{"compound": "tetragonal rutile tin dioxide", "system": "vacancy-Zn pair (V_O–Zn_Sn), most stable configuration of each charge state", "method": "HSEsol", "remark": "not checked against measurements", "relaxation volume (charge +2, Fermi level at the valence band top) [Å³]": 1.8, "relaxation volume (charge +2, Fermi level at the conduction band bottom) [Å³]": 18.9, "slope of the formation energy with tensile biaxial strain in the (001) plane (charge +2, Fermi level at the valence band top) [meV/%]": 55, "slope of the formation energy with tensile strain under uniaxial stress along [100] (charge +2, Fermi level at the valence band top, minimum over orientations) [meV/%]": -21, "slope of the formation energy with tensile strain under uniaxial stress along [100] (charge +2, Fermi level at the valence band top, maximum over orientations) [meV/%]": 43}
{"compound": "cubic scandium oxide", "system": "interstitial Ga atom (Ga_i), at the energy minimum of the migration path", "method": "PBEsol", "remark": "not checked against measurements", "relaxation volume (charge +3, Fermi level at the valence band top) [Å³]": 9.0, "relaxation volume (charge +3, Fermi level at the conduction band bottom) [Å³]": 12.0}
{"compound": "theta-alumina", "system": "N-Hf pair (N_O–Hf_Al), most stable configuration of each charge state", "method": "HSE06", "remark": "not checked against measurements", "relaxation volume (charge -2, Fermi level at the valence band top) [Å³]": 16.5, "relaxation volume (charge -2, Fermi level at the conduction band bottom) [Å³]": 1.9, "slope of the formation energy with tensile biaxial strain in the (001) plane (charge -2, Fermi level at the valence band top) [meV/%]": -356, "slope of the formation energy with tensile strain under uniaxial stress along [100] (charge -2, Fermi level at the valence band top) [meV/%]": -130}
{"compound": "nickel disilicide (NiSi2)", "space_group": "No. 225", "system": "one N atom captured by the Si monovacancy, N coordinated by 3 Si and 1 Ni", "method": "r²SCAN", "remark": "rough, from a coarse k-mesh", "relaxation volume [Å³]": 1.2}
{"compound": "wurtzite gallium nitride", "space_group": "No. 186", "system": "N-S pair (N_i–S_N), most stable configuration of each charge state", "method": "HSE06", "remark": "the pair may not be bound; not checked against measurements", "relaxation volume (charge +1, Fermi level at the valence band top) [Å³]": 20.8, "relaxation volume (charge +1, Fermi level at the conduction band bottom) [Å³]": 26.9, "slope of the formation energy with tensile biaxial strain in the (001) plane (charge +1, Fermi level at the valence band top) [meV/%]": -425, "slope of the formation energy with tensile strain under uniaxial stress along [100] (charge +1, Fermi level at the valence band top, minimum over orientations) [meV/%]": -218, "slope of the formation energy with tensile strain under uniaxial stress along [100] (charge +1, Fermi level at the valence band top, maximum over orientations) [meV/%]": -65}
{"compound": "niobium carbide (NbC)", "space_group": "No. 225", "system": "interstitial B atom (B_i), most favorable position, B surrounded by 3 C and 1 Nb atoms", "method": "r²SCAN", "remark": "rough, from a coarse k-mesh", "relaxation volume [Å³]": 7.9}
{"compound": "NiSi", "space_group": "Pnma", "system": "C migration by the interstitial mechanism, at the highest saddle for diffusion in three dimensions, C next to 3 Si and 3 Ni", "method": "r²SCAN", "remark": "rough, from a coarse k-mesh", "relaxation volume [Å³]": 7.1}
{"compound": "3C-SiC", "space_group": "F-43m", "system": "N on C's site next to a vacancy of Si, in its lowest form at each charge", "method": "DD-r2SCAN", "remark": "the spin is unsure; not checked against measurements", "relaxation volume (charge +1, Fermi level at the valence band top) [Å³]": 0.6, "relaxation volume (charge +1, Fermi level at the conduction band bottom) [Å³]": 0.3, "slope of the formation energy with tensile biaxial strain in the (001) plane (charge +1, Fermi level at the valence band top, minimum over orientations) [meV/%]": -16, "slope of the formation energy with tensile biaxial strain in the (001) plane (charge +1, Fermi level at the valence band top, maximum over orientations) [meV/%]": -4, "slope of the formation energy with tensile strain under uniaxial stress along [110] (charge +1, Fermi level at the valence band top, minimum over orientations) [meV/%]": -46, "slope of the formation energy with tensile strain under uniaxial stress along [110] (charge +1, Fermi level at the valence band top, maximum over orientations) [meV/%]": 29}
{"compound": "wurtzite aluminum nitride", "system": "Zr-O pair (Zr_Al–O_N), most stable configuration of each charge state", "method": "HSE06", "remark": "the spin is unsure; not checked against measurements", "relaxation volume (charge 0) [Å³]": 8.9, "slope of the formation energy with tensile biaxial strain in the (001) plane (charge 0) [meV/%]": -260, "slope of the formation energy with tensile strain under uniaxial stress along [100] (charge 0, minimum over orientations) [meV/%]": -111, "slope of the formation energy with tensile strain under uniaxial stress along [100] (charge 0, maximum over orientations) [meV/%]": -54}
{"compound": "Nb", "space_group": "Im-3m", "system": "Sc on Nb's site", "method": "PBEsol", "remark": "a doubtful electronic state; this method missed its lab check", "relaxation volume [Å³]": 3.4}
{"compound": "cubic titanium carbide", "system": "substitutional Mg impurity at the Ti site (Mg_Ti)", "method": "r²SCAN", "remark": "not checked against measurements", "relaxation volume [Å³]": 2.7, "slope of the formation energy with tensile biaxial strain in the (001) plane [meV/%]": -66, "slope of the formation energy with tensile strain under uniaxial stress along [100] [meV/%]": -26}
{"compound": "alpha-quartz SiO2", "space_group": "P3221", "system": "Hf on Si's site next to N on O's site, in its lowest form at each charge", "method": "r²SCAN", "remark": "the pair may not be bound; not checked against measurements", "relaxation volume (charge 0) [Å³]": 24.4}
{"compound": "hafnium silicate (HfSiO4)", "space_group": "No. 141", "system": "interstitial Zr atom (Zr_i), at the energy minimum of the migration path", "method": "r²SCAN", "remark": "not checked against measurements", "relaxation volume (charge +2, Fermi level at the valence band top) [Å³]": 15.9, "relaxation volume (charge +2, Fermi level at the conduction band bottom) [Å³]": 23.9}
{"compound": "hafnium oxide (HfO2)", "space_group": "No. 29", "system": "H-Ta pair (H_i–Ta_Hf), most stable configuration of each charge state", "method": "r²SCAN", "remark": "the pair may not be bound; not checked against measurements", "relaxation volume (charge +2, Fermi level at the valence band top) [Å³]": -1.2, "relaxation volume (charge +2, Fermi level at the conduction band bottom) [Å³]": 2.4, "slope of the formation energy with tensile biaxial strain in the (001) plane (charge +2, Fermi level at the valence band top) [meV/%]": 19, "slope of the formation energy with tensile strain under uniaxial stress along [100] (charge +2, Fermi level at the valence band top) [meV/%]": -42}
{"compound": "HZO (HfZrO4)", "space_group": "No. 7", "system": "Sr-N pair (Sr_Hf–N_O), alloy with ordered site occupancies, energetically preferred defect structure taken separately for each charge", "method": "DD-r2SCAN", "remark": "not checked against measurements", "relaxation volume (charge +1, Fermi level at the valence band top) [Å³]": 14.5, "relaxation volume (charge +1, Fermi level at the conduction band bottom) [Å³]": 16.6, "slope of the formation energy with tensile biaxial strain in the (001) plane (charge +1, Fermi level at the valence band top) [meV/%]": -181, "slope of the formation energy with tensile strain under uniaxial stress along [100] (charge +1, Fermi level at the valence band top) [meV/%]": -99}
{"compound": "tantalum hemicarbide (Ta2C)", "space_group": "No. 164", "system": "one F atom captured by the Ta monovacancy, F coordinated by 3 Ta", "method": "r²SCAN", "remark": "rough, from a coarse k-mesh", "relaxation volume [Å³]": 0.4}
{"compound": "β-gallium oxide", "space_group": "No. 12", "system": "Zr-Li pair (Zr_Ga–Li_Ga), most stable configuration of each charge state", "method": "r²SCAN", "remark": "not checked against measurements", "relaxation volume (charge +1, Fermi level at the valence band top) [Å³]": 10.1, "relaxation volume (charge +1, Fermi level at the conduction band bottom) [Å³]": 17.3}
{"compound": "cubic gallium arsenide", "system": "Sn-O pair (Sn_Ga–O_As), most stable configuration of each charge state", "method": "HSE06", "remark": "the pair may not be bound", "relaxation volume (charge +2, Fermi level at the valence band top) [Å³]": -0.1, "relaxation volume (charge +2, Fermi level at the conduction band bottom) [Å³]": 37.7, "slope of the formation energy with tensile biaxial strain in the (001) plane (charge +2, Fermi level at the valence band top, minimum over orientations) [meV/%]": -1, "slope of the formation energy with tensile biaxial strain in the (001) plane (charge +2, Fermi level at the valence band top, maximum over orientations) [meV/%]": 4, "slope of the formation energy with tensile strain under uniaxial stress along [110] (charge +2, Fermi level at the valence band top, minimum over orientations) [meV/%]": -37, "slope of the formation energy with tensile strain under uniaxial stress along [110] (charge +2, Fermi level at the valence band top, maximum over orientations) [meV/%]": 40}
{"compound": "CuAu-I ordered InGaAs2", "space_group": "No. 115", "system": "vacancy-Sn pair (V_Ga–Sn_In), alloy with ordered site occupancies, energetically preferred defect structure taken separately for each charge", "method": "HSE06", "remark": "not checked against measurements", "relaxation volume (charge -1, Fermi level at the valence band top) [Å³]": -12.4, "relaxation volume (charge -1, Fermi level at the conduction band bottom) [Å³]": -29.1, "slope of the formation energy with tensile biaxial strain in the (001) plane (charge -1, Fermi level at the valence band top) [meV/%]": 44, "slope of the formation energy with tensile strain under uniaxial stress along [100] of the tetragonal cell (charge -1, Fermi level at the valence band top, minimum over orientations) [meV/%]": 15, "slope of the formation energy with tensile strain under uniaxial stress along [100] of the tetragonal cell (charge -1, Fermi level at the valence band top, maximum over orientations) [meV/%]": 28}
{"compound": "zincblende gallium phosphide", "system": "H-S pair (H_i–S_P), most stable configuration of each charge state", "method": "HSE06", "remark": "not checked against measurements", "relaxation volume (charge 0) [Å³]": 6.1, "slope of the formation energy with tensile biaxial strain in the (001) plane (charge 0) [meV/%]": -38, "slope of the formation energy with tensile strain under uniaxial stress along [110] (charge 0, minimum over orientations) [meV/%]": -27, "slope of the formation energy with tensile strain under uniaxial stress along [110] (charge 0, maximum over orientations) [meV/%]": -10}
{"compound": "monoclinic zirconia", "space_group": "No. 14", "system": "Nb-Mg pair (Nb_Zr–Mg_Zr), most stable configuration of each charge state", "method": "HSE06", "remark": "not checked against measurements", "relaxation volume (charge -2, Fermi level at the valence band top) [Å³]": -1.8, "relaxation volume (charge -2, Fermi level at the conduction band bottom) [Å³]": -0.6}
{"compound": "periclase (magnesium oxide)", "system": "Ti-Ga pair (Ti_Mg–Ga_Mg), most stable configuration of each charge state", "method": "r²SCAN", "remark": "not checked against measurements", "relaxation volume (charge +1, Fermi level at the valence band top) [Å³]": 3.5, "relaxation volume (charge +1, Fermi level at the conduction band bottom) [Å³]": 13.3}
{"compound": "cubic boron arsenide", "space_group": "No. 216", "system": "substitutional Cr impurity at the B site (Cr_B), most stable configuration of each charge state", "method": "r²SCAN", "remark": "not checked against measurements", "relaxation volume (charge +1, Fermi level at the valence band top) [Å³]": 15.6, "relaxation volume (charge +1, Fermi level at the conduction band bottom) [Å³]": 14.5, "slope of the formation energy with tensile biaxial strain in the (001) plane (charge +1, Fermi level at the valence band top) [meV/%]": -211, "slope of the formation energy with tensile strain under uniaxial stress along [110] (charge +1, Fermi level at the valence band top) [meV/%]": -104}
{"compound": "wurtzite ZnO", "space_group": "P63mc", "system": "Ga on Zn's site next to N on O's site, in its lowest form at each charge", "method": "HSE06", "remark": "not checked against measurements", "relaxation volume (charge +1, Fermi level at the valence band top) [Å³]": 2.2, "relaxation volume (charge +1, Fermi level at the conduction band bottom) [Å³]": 4.8, "slope of the formation energy with tensile biaxial strain in the (001) plane (charge +1, Fermi level at the valence band top) [meV/%]": -73, "slope of the formation energy with tensile strain under uniaxial stress along [100] (charge +1, Fermi level at the valence band top, minimum over orientations) [meV/%]": -22, "slope of the formation energy with tensile strain under uniaxial stress along [100] (charge +1, Fermi level at the valence band top, maximum over orientations) [meV/%]": -20}